According to LDA, monoclinic Sn2GeZnO4 (Pm, monoclinic) (remark: doubtful: it includes the strain energy of another functional's geometry) has a Sn3ZnO4–Ge3ZnO4 mixing energy (Pmm2 endmembers as reference) of 5.080 meV per atom.